Calculated properties

compound  case  theory  remark  ²H C_Q [MHz]  EFG asymmetry parameter η
InGaZnO₄ quenched into the amorphous state at 3 K ps⁻¹  H atom (of a hydroxyl; nearest O at 0.978 and 1.84 Å; its O has Ga at 1.90 Å (which has 4 O), Ga at 2.03 Å (5 O)) at interstitial H (charge +1; as a hydroxyl; nearest metals Ga at 2.3 Å, Ga at 2.4 Å, In at 2.6 Å, Ga at 3.0 Å and Ga at 3.0 Å)  r²SCAN  such values missed their lab check, which had only other elements; a learned potential made the glass  0.247  0.05